Calculated properties

[Boltzmann equation in r²SCAN+rVV10] tetradymite-type Bi₂Te₂Se (R-3m, no. 166): share of the lattice thermal conductivity that is tunnelling between modes at 300 K by the Boltzmann equation in r2SCAN = 5.76 %, ratio of the best direction's lattice thermal conductivity to the worst's at 300 K by the Boltzmann equation in r2SCAN = 3.39, lattice thermal conductivity in its worst direction at 300 K by the Boltzmann equation in r2SCAN = 0.72 W/(m K), mean width of the phonons, as a share of their frequency, at 300 K by the Boltzmann equation in r2SCAN = 3.09 %, mean lattice thermal conductivity at 300 K by the Boltzmann equation in r2SCAN = 1.87 W/(m K); vs experiment: thermal conductivity = 1.56 W/(m K) (conductivity 0.85e4 S/m)